Computed values

At the DFT (r2SCAN) level, the titanium rhodium arsenide TiRhAs (F-43m, no. 216) (remark: signs depend on the cell's orientation) shows a piezoelectric stress coefficient (e14) of -0.44 C/m². At the DFT (r2SCAN) level, the titanium nickel antimonide Ti3Ni4Sb4 (I-42m, no. 121) (remark: signs depend on the cell's orientation) shows a piezoelectric stress coefficient (e14) of -0.39 C/m² and a piezoelectric stress coefficient (e36) of -0.40 C/m². At the DFT (r2SCAN) level, ScGe2TaO8 (I-4m2, no. 119) (remark: signs depend on the cell's orientation) shows a piezoelectric stress coefficient (e15) of -0.62 C/m² and a piezoelectric stress coefficient (e31) of -0.24 C/m². At the DFT (r2SCAN) level, WO2(TeO3) (Cc, no. 9) (remark: signs depend on the cell's orientation) shows a piezoelectric stress coefficient (e31) of 1.32 C/m², a piezoelectric stress coefficient (e32) of 0.00 C/m², a piezoelectric stress coefficient (e33) of 2.91 C/m² and a piezoelectric stress coefficient (e35) of 0.26 C/m². At the DFT (r2SCAN) level, AgHgAsS3 (Cc, no. 9) (remark: signs depend on the cell's orientation) shows a piezoelectric stress coefficient (e31) of -0.18 C/m², a piezoelectric stress coefficient (e32) of 0.15 C/m², a piezoelectric stress coefficient (e33) of -0.30 C/m² and a piezoelectric stress coefficient (e35) of 0.36 C/m². At the DFT (r2SCAN) level, CaZnOSe (P6_3mc, no. 186) (remark: signs depend on the cell's orientation) shows a piezoelectric stress coefficient (e15) of 0.53 C/m², a piezoelectric stress coefficient (e31) of 0.63 C/m² and a piezoelectric stress coefficient (e33) of -0.30 C/m². According to r2SCAN+rVV10 and r2SCAN, BaB2Se4 (Cc) (remark: signs depend on the cell's orientation) has a piezoelectric stress coefficient (e31) of 0.09 C/m², a piezoelectric stress coefficient (e32) of -0.12 C/m², a piezoelectric stress coefficient (e33) of 0.33 C/m² and a piezoelectric stress coefficient (e35) of 0.14 C/m². At the r2SCAN+rVV10 and r2SCAN level, MgZnTe2 (P3m1) (remark: signs depend on the cell's orientation) shows a piezoelectric stress coefficient (e15) of -0.08 C/m², a piezoelectric stress coefficient (e22) of 0.15 C/m², a piezoelectric stress coefficient (e31) of -0.07 C/m² and a piezoelectric stress coefficient (e33) of 0.06 C/m². According to DFT (r2SCAN), Cu2ZnSiSe2S2 (C2, no. 5) (remark: signs depend on the cell's orientation) has a piezoelectric stress coefficient (e14) of 0.00 C/m², a piezoelectric stress coefficient (e16) of 0.04 C/m², a piezoelectric stress coefficient (e21) of 0.06 C/m², a piezoelectric stress coefficient (e22) of 0.02 C/m², a piezoelectric stress coefficient (e23) of -0.03 C/m² and a piezoelectric stress coefficient (e25) of -0.02 C/m². At the r2SCAN+rVV10 and r2SCAN level, CuInTeS (Cc) (remark: signs depend on the cell's orientation) shows a piezoelectric stress coefficient (e11) of -0.15 C/m², a piezoelectric stress coefficient (e12) of -0.03 C/m², a piezoelectric stress coefficient (e13) of -0.06 C/m², a piezoelectric stress coefficient (e15) of 0.10 C/m², a piezoelectric stress coefficient (e24) of -0.10 C/m² and a piezoelectric stress coefficient (e26) of 0.01 C/m². At the DFT (r2SCAN) level, CaLaMgNbO6 (Cm, no. 8) (remark: signs depend on the cell's orientation) shows a piezoelectric stress coefficient (e11) of 0.09 C/m², a piezoelectric stress coefficient (e12) of -0.10 C/m², a piezoelectric stress coefficient (e13) of -0.25 C/m², a piezoelectric stress coefficient (e15) of -0.21 C/m², a piezoelectric stress coefficient (e24) of 1.21 C/m² and a piezoelectric stress coefficient (e26) of 0.59 C/m². According to r2SCAN+U and HSE06, the aluminum vanadium molybdenum oxide AlVMoO6 (P4_2nm, no. 102) (remark: signs depend on the cell's orientation) has a piezoelectric stress coefficient (e15) of 0.05 C/m², a piezoelectric stress coefficient (e31) of 0.29 C/m² and a piezoelectric stress coefficient (e33) of 0.79 C/m². According to DFT (r2SCAN), the lanthanum yttrium oxide LaY15O24 (C2, no. 5) (remark: signs depend on the cell's orientation) has a piezoelectric stress coefficient (e14) of 0.00 C/m², a piezoelectric stress coefficient (e16) of 0.06 C/m², a piezoelectric stress coefficient (e21) of 0.08 C/m², a piezoelectric stress coefficient (e22) of 0.07 C/m², a piezoelectric stress coefficient (e23) of 0.04 C/m² and a piezoelectric stress coefficient (e25) of 0.00 C/m². At the r2SCAN+U and HSE06 level, CaFe2F10 (Pc) (remark: signs depend on the cell's orientation) shows a piezoelectric stress coefficient (e31) of -0.14 C/m², a piezoelectric stress coefficient (e32) of -0.13 C/m², a piezoelectric stress coefficient (e33) of -0.13 C/m² and a piezoelectric stress coefficient (e35) of -0.05 C/m². According to r2SCAN+U and HSE06, MgCr2Ge4O12 (C2) (remark: signs depend on the cell's orientation) has a piezoelectric stress coefficient (e34) of 0.27 C/m² and a piezoelectric stress coefficient (e36) of 0.17 C/m². At the r2SCAN+rVV10 and r2SCAN level, the copper tantalum vanadium telluride Cu6TaVTe8 (P-4m2, no. 115) (remark: signs depend on the cell's orientation) shows a piezoelectric stress coefficient (e15) of -0.11 C/m² and a piezoelectric stress coefficient (e31) of -0.11 C/m². At the r2SCAN+rVV10 and r2SCAN level, BaAu2GeSeS3 (P1, no. 1) (remark: signs depend on the cell's orientation) shows a piezoelectric stress coefficient (e11) of -0.01 C/m², a piezoelectric stress coefficient (e12) of -0.08 C/m², a piezoelectric stress coefficient (e13) of 0.10 C/m², a piezoelectric stress coefficient (e14) of -0.04 C/m², a piezoelectric stress coefficient (e15) of 0.01 C/m² and a piezoelectric stress coefficient (e16) of 0.04 C/m². According to r2SCAN+rVV10 and r2SCAN, the mercury beryllium telluride Hg3BeTe4 (P-43m, no. 215) (remark: signs depend on the cell's orientation) has a piezoelectric stress coefficient (e14) of 0.10 C/m². At the DFT (r2SCAN) level, the indium niobium oxide InNb3O9 (P2_1, no. 4) (remark: signs depend on the cell's orientation) shows a piezoelectric stress coefficient (e34) of 0.87 C/m² and a piezoelectric stress coefficient (e36) of -0.69 C/m². According to DFT (r2SCAN), AsP2O7 (P1, no. 1) (remark: signs depend on the cell's orientation) has a piezoelectric stress coefficient (e31) of 0.25 C/m², a piezoelectric stress coefficient (e32) of 0.21 C/m², a piezoelectric stress coefficient (e33) of 0.32 C/m², a piezoelectric stress coefficient (e34) of 0.21 C/m², a piezoelectric stress coefficient (e35) of 0.35 C/m² and a piezoelectric stress coefficient (e36) of 0.00 C/m². At the DFT (r2SCAN) level, 4H-SiC (remark: signs depend on the cell's orientation) shows a piezoelectric stress coefficient (e15) of 0.01 C/m², a piezoelectric stress coefficient (e31) of -0.04 C/m² and a piezoelectric stress coefficient (e33) of 0.12 C/m². According to r2SCAN+rVV10 and r2SCAN, beta-AgI (remark: signs depend on the cell's orientation) has a piezoelectric stress coefficient (e15) of -0.13 C/m², a piezoelectric stress coefficient (e31) of -0.15 C/m² and a piezoelectric stress coefficient (e33) of 0.27 C/m². At the r2SCAN+U and HSE06 level, the indium aluminum chromium oxide In2AlCrO6 (R3, no. 146) (remark: signs depend on the cell's orientation) shows a piezoelectric stress coefficient (e11) of 0.06 C/m², a piezoelectric stress coefficient (e14) of 0.00 C/m², a piezoelectric stress coefficient (e15) of 0.17 C/m², a piezoelectric stress coefficient (e22) of -0.11 C/m², a piezoelectric stress coefficient (e31) of 0.40 C/m² and a piezoelectric stress coefficient (e33) of 2.05 C/m². According to DFT (r2SCAN), gamma-CaP2O6 (remark: signs depend on the cell's orientation) has a piezoelectric stress coefficient (e11) of -0.20 C/m², a piezoelectric stress coefficient (e12) of 0.06 C/m², a piezoelectric stress coefficient (e13) of 0.05 C/m², a piezoelectric stress coefficient (e15) of -0.01 C/m², a piezoelectric stress coefficient (e24) of 0.11 C/m² and a piezoelectric stress coefficient (e26) of 0.15 C/m². At the DFT (r2SCAN) level, Sr3B6O11F2 (P2_1, no. 4) (remark: signs depend on the cell's orientation) shows a piezoelectric stress coefficient (e34) of -0.17 C/m² and a piezoelectric stress coefficient (e36) of 0.01 C/m². According to DFT (r2SCAN), RbMgBO3 (P2_13, no. 198) (remark: signs depend on the cell's orientation) has a piezoelectric stress coefficient (e14) of -0.01 C/m². According to r2SCAN+rVV10 and r2SCAN, CAs2O5 (P1, no. 1) (remark: signs depend on the cell's orientation) has a piezoelectric stress coefficient (e21) of 0.03 C/m², a piezoelectric stress coefficient (e22) of 0.43 C/m², a piezoelectric stress coefficient (e23) of -0.05 C/m², a piezoelectric stress coefficient (e24) of -0.05 C/m², a piezoelectric stress coefficient (e25) of -0.18 C/m² and a piezoelectric stress coefficient (e26) of -0.27 C/m². According to DFT (r2SCAN), TaSb3O8 (Pc, no. 7) (remark: signs depend on the cell's orientation) has a piezoelectric stress coefficient (e11) of -0.13 C/m², a piezoelectric stress coefficient (e12) of -0.09 C/m², a piezoelectric stress coefficient (e13) of -0.06 C/m², a piezoelectric stress coefficient (e15) of 0.55 C/m², a piezoelectric stress coefficient (e24) of -0.58 C/m² and a piezoelectric stress coefficient (e26) of 0.31 C/m². At the r2SCAN+rVV10 and PBEsol+U level, MnGa2TeSe3 (P1) (remark: signs depend on the cell's orientation) shows a piezoelectric stress coefficient (e31) of -0.01 C/m², a piezoelectric stress coefficient (e32) of -0.03 C/m², a piezoelectric stress coefficient (e33) of 0.02 C/m², a piezoelectric stress coefficient (e34) of 0.00 C/m², a piezoelectric stress coefficient (e35) of 0.04 C/m² and a piezoelectric stress coefficient (e36) of -0.11 C/m². At the DFT (r2SCAN) level, the lanthanum bismuth oxide La2Bi4O9 (C2, no. 5) (remark: signs depend on the cell's orientation) shows a piezoelectric stress coefficient (e34) of 0.71 C/m² and a piezoelectric stress coefficient (e36) of 1.47 C/m². At the r2SCAN+rVV10 and r2SCAN level, the barium sulfide BaS3 (P2_12_12, no. 18) (remark: signs depend on the cell's orientation) shows a piezoelectric stress coefficient (e14) of 0.06 C/m², a piezoelectric stress coefficient (e25) of 0.05 C/m² and a piezoelectric stress coefficient (e36) of 0.01 C/m². According to r2SCAN+rVV10 and r2SCAN, the copper tungsten telluride Cu2WTe4 (I-42m, no. 121) (remark: signs depend on the cell's orientation) has a piezoelectric stress coefficient (e14) of -0.08 C/m² and a piezoelectric stress coefficient (e36) of 0.04 C/m².